DFT results

monoclinic (P21/c) HfO2 with Al on 3.12% of the cation sites and P on 3.12% of the cation sites, stress-free, one quasi-random Hf30AlPO64 cell | GGA-PBEsol (remark: not checked against measurements; a more distorted form of the stress-free polar phase is lower) | energy relative to the polar orthorhombic Pca2_1 phase: -59.6 meV per formula unit
La/H co-doped o-HfO<sub>2</sub> (nonpolar Pbcn, La on 3.12% of cation sites, H on 1.56% of anion sites), stress-free, one quasi-random Hf31LaO63H cell | DFT-LDA (remark: not checked against measurements) | energy relative to the polar orthorhombic Pca2_1 phase: 122.4 meV per formula unit
non-polar orthorhombic (Pbcn) Hf0.5Zr0.5O2 with Se on 1.56% of the anion sites, stress-free, one quasi-random Hf16Zr16O63Se cell | GGA-PBEsol (remark: not checked against measurements) | energy relative to the polar orthorhombic Pca2_1 phase: 61.1 meV per formula unit
tetragonal HfO<sub>2</sub>:La,P (P42/nmc, 3.12% La and 3.12% P relative to all cations), stress-free, one quasi-random Hf30LaPO64 cell | DFT-LDA (remark: the same calculation in r2SCAN+rVV10 missed its lab check; the tetragonal cell is distorted, and is tetragonal only on average) | energy relative to the polar orthorhombic Pca2_1 phase: -20.4 meV per formula unit
antipolar orthorhombic ZrO<sub>2</sub> (space group Pbca) doped with Al on 6.25% of cation sites and compensating vacancies on 1.56% of O sites, dopants filling successive adjacent cation planes stacked along the polar-phase b axis, stress-free, Zr30Al2O63 cell | r²SCAN+rVV10 (remark: not checked against measurements) | energy relative to the polar orthorhombic Pca2_1 phase: 2.1 meV per formula unit
t-Hf<sub>0.5</sub>Zr<sub>0.5</sub>O<sub>2</sub> (space group P42/nmc) co-doped with 6.25% La and 3.12% Ce on cation sites plus 1.56% compensating V_O per O site, stress-free, one quasi-random Zr15Hf14La2CeO63 cell | r2SCAN meta-GGA (remark: the same calculation in r2SCAN+rVV10 missed its lab check) | energy relative to the polar orthorhombic Pca2_1 phase: 18.9 meV per formula unit
monoclinic (P21/c) ZrO2 with Sr on 3.12% of the cation sites, compensating vacancies on 1.56% of the O sites and uncompensated vacancies on 3.12% of the O sites, stress-free, one quasi-random Zr31SrO61 cell | GGA-PBEsol (remark: not checked against measurements) | energy relative to the polar orthorhombic Pca2_1 phase: -31.5 meV per formula unit
monoclinic (P21/c) Hf0.5Zr0.5O2 with Sc on 9.38% of the cation sites and V on 9.38% of the cation sites, stress-free, one quasi-random Hf13Zr13Sc3V3O64 cell | r²SCAN+rVV10 (remark: not checked against measurements) | energy relative to the polar orthorhombic Pca2_1 phase: -27.9 meV per formula unit
non-polar Pbcn phase of HfO<sub>2</sub> with 6.25% of the cations replaced by Sc and 3.12% by W, stress-free, one quasi-random Hf29Sc2WO64 cell | GGA-PBEsol (remark: not checked against measurements) | energy relative to the polar orthorhombic Pca2_1 phase: 50.2 meV per formula unit
ZrO<sub>2</sub> in the tetragonal P42/nmc structure with Pr replacing 6.25% of the cations, charge-balanced by vacancies on 1.56% of the O sites, stress-free, one quasi-random Zr30Pr2O63 cell | r2SCAN meta-GGA (remark: the same calculation in r2SCAN+rVV10 missed its lab check) | energy relative to the polar orthorhombic Pca2_1 phase: 4.2 meV per formula unit
monoclinic (P21/c) Hf0.5Zr0.5O2 with Sr on 3.12% of the cation sites and Ta on 6.25% of the cation sites, stress-free, one quasi-random Zr15Hf14Ta2SrO64 cell | DFT-LDA (remark: not checked against measurements) | energy relative to the polar orthorhombic Pca2_1 phase: -38.9 meV per formula unit
tetragonal (P42/nmc) ZrO2 with N on 1.56% of the anion sites and H on 1.56% of the anion sites, stress-free, Zr32O62NH cell | HSE06 on r²SCAN+rVV10 geometries (remark: the same calculation in r2SCAN+rVV10 missed its lab check) | energy relative to the polar orthorhombic Pca2_1 phase: 30.6 meV per formula unit
antipolar orthorhombic Pbca Hf<sub>0.25</sub>Zr<sub>0.75</sub>O<sub>2</sub> with a gadolinium cation fraction of 6.25% and a compensating oxygen-vacancy concentration of 1.56% of O sites, stress-free, one quasi-random Zr23Hf7Gd2O63 cell | HSE06 on r²SCAN+rVV10 geometries (remark: not checked against measurements) | energy relative to the polar orthorhombic Pca2_1 phase: -4.7 meV per formula unit
antipolar orthorhombic (Pbca) ZrO2 with Al on 12.5% of the cation sites and compensating vacancies on 3.12% of the O sites, with the dopants clustered on neighbouring sites, stress-free, Zr28Al4O62 cell | HSE06 on r²SCAN+rVV10 geometries (remark: not checked against measurements) | energy relative to the polar orthorhombic Pca2_1 phase: 5.9 meV per formula unit
non-polar orthorhombic (Pbcn) HfO2 with Y on 6.25% of the cation sites and compensating vacancies on 1.56% of the O sites, with the dopants filling adjacent cation planes in turn, normal to the polar phase's c axis, stress-free, Hf30Y2O63 cell | HSE06 on r²SCAN+rVV10 geometries (remark: not checked against measurements) | energy relative to the polar orthorhombic Pca2_1 phase: 20.6 meV per formula unit
praseodymium-doped HfO<sub>2</sub>, monoclinic P21/c polymorph, 6.25% cation-site substitution, 1.56% of O sites vacant as compensation, stress-free, one quasi-random Hf30Pr2O63 cell | GGA-PBEsol (remark: not checked against measurements) | energy relative to the polar orthorhombic Pca2_1 phase: -35.9 meV per formula unit
m-ZrO<sub>2</sub> in P21/c with Se replacing anions on 3.12% of anion sites, stress-free, Zr32O62Se2 cell | DFT-LDA (remark: not checked against measurements) | energy relative to the polar orthorhombic Pca2_1 phase: -50.2 meV per formula unit
strontium-doped tetragonal HfO<sub>2</sub> (P42/nmc), 3.12% of cation sites, with O vacancies on 1.56% (compensating) plus 1.56% (uncompensated) of O sites, stress-free, one quasi-random Hf31SrO62 cell | r²SCAN+rVV10 (remark: this method missed its lab check; the tetragonal cell is distorted, and is tetragonal only on average) | energy relative to the polar orthorhombic Pca2_1 phase: 45.2 meV per formula unit
tetragonal HfO<sub>2</sub>:Sc,Mo (P42/nmc, 12.5% Sc and 6.25% Mo relative to all cations), stress-free, one quasi-random Hf26Sc4Mo2O64 cell | r2SCAN meta-GGA (remark: the same calculation in r2SCAN+rVV10 missed its lab check; the tetragonal cell is distorted, and is tetragonal only on average) | energy relative to the polar orthorhombic Pca2_1 phase: 27.3 meV per formula unit
Sc/H co-doped o-Hf<sub>0.5</sub>Zr<sub>0.5</sub>O<sub>2</sub> (nonpolar Pbcn, Sc on 6.25% of cation sites, H on 3.12% of anion sites), stress-free, one quasi-random Hf15Zr15Sc2O62H2 cell | r²SCAN+rVV10 (remark: not checked against measurements) | energy relative to the polar orthorhombic Pca2_1 phase: 101.8 meV per formula unit
non-polar orthorhombic (Pbcn) HfO2 with Se on 1.56% of the anion sites, stress-free, Hf32O63Se cell | DFT-LDA (remark: not checked against measurements) | energy relative to the polar orthorhombic Pca2_1 phase: 97.6 meV per formula unit
tetragonal P42/nmc HfO<sub>2</sub> co-doped with Sc on 3.12% of cation sites and H on 1.56% of anion sites, stress-free, one quasi-random Hf31ScO63H cell | DFT-LDA (remark: the same calculation in r2SCAN+rVV10 missed its lab check) | energy relative to the polar orthorhombic Pca2_1 phase: 65.1 meV per formula unit
tetragonal ZrO<sub>2</sub>:Si,Ce (P42/nmc, 3.12% Si and 3.12% Ce relative to all cations), stress-free, one quasi-random Zr30SiCeO64 cell | DFT-LDA (remark: the same calculation in r2SCAN+rVV10 missed its lab check) | energy relative to the polar orthorhombic Pca2_1 phase: -43.6 meV per formula unit
Ba,Ta co-doped antipolar orthorhombic Pbca HfO<sub>2</sub> with 6.25% Ba and 12.5% Ta on the cation sites, stress-free, one quasi-random Hf26Ta4Ba2O64 cell | HSE06 on r²SCAN+rVV10 geometries (remark: not checked against measurements) | energy relative to the polar orthorhombic Pca2_1 phase: -14.2 meV per formula unit
barium-doped Hf<sub>0.25</sub>Zr<sub>0.75</sub>O<sub>2</sub>, monoclinic P21/c polymorph, 3.12% cation-site substitution, 1.56% of O sites vacant as compensation, stress-free, one quasi-random Zr24Hf7BaO63 cell | r2SCAN meta-GGA (remark: not checked against measurements) | energy relative to the polar orthorhombic Pca2_1 phase: -36.7 meV per formula unit
Ge/Ti co-substituted Hf<sub>0.5</sub>Zr<sub>0.5</sub>O<sub>2</sub> (monoclinic, P21/c) with cation fractions of 3.12% and 3.12%, respectively, stress-free, one quasi-random Hf15Zr15GeTiO64 cell | r2SCAN meta-GGA (remark: not checked against measurements) | energy relative to the polar orthorhombic Pca2_1 phase: -53.6 meV per formula unit
tetragonal (P42/nmc) Hf0.5Zr0.5O2 with Sc on 3.12% of the cation sites and P on 3.12% of the cation sites, stress-free, one quasi-random Hf15Zr15ScPO64 cell | HSE06 on r²SCAN+rVV10 geometries (remark: the same calculation in r2SCAN+rVV10 missed its lab check) | energy relative to the polar orthorhombic Pca2_1 phase: -17.2 meV per formula unit
Sc/Mo co-substituted ZrO<sub>2</sub> (monoclinic, P21/c) with cation fractions of 12.5% and 6.25%, respectively, stress-free, one quasi-random Zr26Sc4Mo2O64 cell | DFT-LDA (remark: not checked against measurements) | energy relative to the polar orthorhombic Pca2_1 phase: -46.6 meV per formula unit
Ge/Ce co-substituted Hf<sub>0.5</sub>Zr<sub>0.5</sub>O<sub>2</sub> (monoclinic, P21/c) with cation fractions of 3.12% and 3.12%, respectively, stress-free, one quasi-random Hf15Zr15GeCeO64 cell | r²SCAN+rVV10 (remark: not checked against measurements) | energy relative to the polar orthorhombic Pca2_1 phase: -28.0 meV per formula unit
tetragonal (P42/nmc) ZrO2 with Si on 3.12% of the cation sites and Ti on 3.12% of the cation sites, stress-free, one quasi-random Zr30SiTiO64 cell | DFT-LDA (remark: the same calculation in r2SCAN+rVV10 missed its lab check; the polar phase is strongly distorted) | energy relative to the polar orthorhombic Pca2_1 phase: -30.5 meV per formula unit
antipolar orthorhombic HfO<sub>2</sub> (space group Pbca) with substitutional lanthanum at 6.25% of cation sites, charge-compensating vacancies at 1.56% of O sites and uncompensated vacancies at another 3.12% of O sites, stress-free, one quasi-random Hf30La2O61 cell | HSE06 on r²SCAN+rVV10 geometries (remark: not checked against measurements) | energy relative to the polar orthorhombic Pca2_1 phase: -9.3 meV per formula unit
antipolar orthorhombic Pbca HfO<sub>2</sub> with a praseodymium cation fraction of 12.5% and a compensating oxygen-vacancy concentration of 3.12% of O sites, stress-free, one quasi-random Hf28Pr4O62 cell | r2SCAN meta-GGA (remark: not checked against measurements; the polar phase is strongly distorted) | energy relative to the polar orthorhombic Pca2_1 phase: -3.9 meV per formula unit